Zr2HgAl (Cmmm) | PET-OMat-S (machine-learned potential) | arithmetic mean of the Voigt and Reuss shear moduli 38.00 GPa | E_VRH 101.3 GPa | energy per atom referenced to the P4/mmm structure 36.12 meV per atom | νH 0.334 | longitudinal sound velocity vl (polycrystalline) 4.283 km/s | aggregate shear-wave velocity VS 2.140 km/s
Ba4SnGeBi4 (Cm), biaxial ε∥ = +2.4%, (010) plane | r2SCAN+D3(BJ) | calculated band gap Eg 0.00 eV
BeCu2PbTe4 (Fmm2) | DFT-PBEsol | density of electronic states g(E) within roughly 0.4 eV on either side of the Fermi level 0.413 states/eV per atom | ΔE relative to the I-4 configuration -2.881 meV per atom
K2ZrTaN6 (P4/mmm), P4/mmm configuration, 33% heteroatomic pairs | rMS-RPBEl (remark: doubtful: it includes the strain energy of another functional's geometry) | ΔE relative to the Fm-3m configuration 24.44 meV per atom